## AlCdCuS3 [C2221], carriers: holes
hybrid DFT (HSE06) results
mh* in the lightest direction (HSE06): 1.84 m0
maximum effective mass of holes over all directions with the HSE06 hybrid functional: 2.15 m0
assured valence-band density of states effective mass at the HSE06 level: 2.76 m0
valence band complexity factor Nv*K* from HSE06: 3.3
assured hole Fermi surface complexity factor (HSE06): 1.8
HSE06 minimum direct VB1–VB2 splitting near the VBM: 0.03 eV

## VMoAs2 [Pmc21]
DFT (r2SCAN) results
largest local moment: 1.31 μB
Js: 0.00 T
absolute value of the spin polarization at EF: 0.00 %
energy of the lowest non-ferromagnetic order relative to the ferromagnetic state: -32 meV per magnetic atom

## Er4Sb3Se [I4/mmm]
r2SCAN+rVV10 results
remark: 4f moments left out
magnetic moment: 0.00 μB per atom

## CaHoGaO4 [Pnma]
DFT (r2SCAN) results
mean atomic volume: 13.9 Å3/atom

## Pt2MnSi [Cmcm], neutral Mn vacancy
DFT (r2SCAN) results
change in total cell magnetization due to one vacancy: -5.04 μB

## Al5Ti3 [Pmmm], O_i defect
DFT (r2SCAN) results
Eb of one added O atom: 3.63 eV
partial atomic volume of a single added O atom: 5.6 Å^3
change in total magnetization of the cell upon insertion of one O atom: 0.00 μB

## (001)-oriented Fe2MnGe3 surface [Cmmm]
DFT (r2SCAN) results
molecular NH3 adsorption energy (DFT, r2SCAN): -0.56 eV

## RuIn31Te16Se32 [Cm]
r2SCAN+rVV10 results
shear modulus: 11 GPa
modulus of elasticity in tension: 28 GPa